Simulation summary

OH-terminated m-HfO2(-111) (terminal OH: 2.3 nm⁻², bridging OH: 2.3 nm⁻²), O atom (in C8H10O2Ru; bonded to C) of the adsorbed product of the step Ru(dmbd)(CO)3 → Ru(dmbd)(CO)2* + CO (dmbd = 2,3-dimethylbutadiene), coverage 0.76 per nm² | r²SCAN ΔSCF on r²SCAN+rVV10 geometries (remark: not checked against measurements; the product may have lower forms) | core-level O 1s binding-energy shift (relative to O bonded to C in gaseous Ru(dmbd)(CO)3) -1.00 eV | initial-state part of the O 1s shift (relative to O bonded to C in gaseous Ru(dmbd)(CO)3) -0.10 eV | final-state (screening) part of the O 1s shift (relative to O bonded to C in gaseous Ru(dmbd)(CO)3) -0.90 eV